Calculated properties

formula & space group & method & resistivity from phonons at 300 K (in the basal plane) [μΩ cm] & resistivity from phonons at 300 K (along c) [μΩ cm] & electron-phonon coupling constant λ & electrons' mean free path at 300 K [nm] \\
\hline
Ta$_4$GeSi$_7$ & P4mm & r2SCAN & 9.468 & 13.02 & 0.306 & 13.25 \\
Pd$_4$Au$_3$Al & I4/mmm & r2SCAN & 6.315 & 7.012 & 0.109 & 33.82 \\